{"compound": "ordered ScSe0.75S0.25", "space_group": "Cmmm", "system": "(201) facet", "method": "r²SCAN", "adsorption energy of whole NH3 in r2SCAN [eV]": -0.93}
{"compound": "Al2C", "space_group": "P63/mmc", "system": "(10-10) surface", "method": "r²SCAN", "work function [eV]": 3.28}
{"compound": "La5Si3", "space_group": "P63/mcm", "system": "(0001) surface", "method": "LDA", "surface energy [J/m²]": 0.87}
{"compound": "Pt2Cu2Be", "space_group": "I4/mmm", "method": "r²SCAN", "net moment [μB per atom]": 0.00}